Simulation summary

Calculations on IrCo₂Ni₂Al₅ (110) (P4mm) (6.1 Å slab) with r²SCAN+rVV10 (remark: doubtful: it includes the strain energy of another functional's geometry) yield a surface energy σ of 2.29 J/m². Calculations on ordered HgS₀.₂₅Te₀.₇₅ (P-4m2) with PET-OMat-S (machine-learned potential) yield a formation energy of -0.13 eV/atom.